r2SCAN run on IrCu2Al4 (space group Cmmm) finished: unit-cell parameter a = 6.079 Å, lattice parameter b = 8.087 Å, unit-cell edge length c = 4.079 Å, density ρ = 7.076 g/cc, mean nearest-neighbour distance = 2.525 Å
PBEsol run on Hg2Zn2Se3Te (space group Cm, monoclinic), ε_biax = +2.4% in the (001) plane, all other strains zero finished: lowest optical-branch frequency at the BZ center (negative for an imaginary mode) = 26.07 cm^-1
PBEsol run on MgGa2GeN4 (space group I-4) finished: electron effective mass m* = 0.19 m_0
PET-MAD-S 1.6+D3(BJ) (machine-learned potential) run on 1T-HfSe2 (space group P-3m1, trigonal), +1.6% [1-100] uniaxial strain, lateral dimensions fixed finished: ΔE vs. the undeformed cell = 2.247 meV/atom, uniaxial tensile stress (negative in compression) = 1.778 GPa
r2SCAN+rVV10 run on Y3CuZn3Si2 (space group P-62m) finished: average DOS within approximately ±0.2 eV of the Fermi level = 0.248 states/eV per atom
PET-OMat-S (machine-learned potential) run on Ti-Ta-Al compound Ti2TaAl9 (space group Fmmm, orthorhombic) finished: compression modulus = 113 GPa
GLLB-SC run on BaSbH (space group R3m, rhombohedral) finished: computed smallest direct gap = 1.806 eV
PET-OMAD-S (machine-learned potential) run on La3GeTe2 (space group P-3m1, trigonal) (remark: without LO-TO splitting) finished: ω_max(Γ) = 155 cm^-1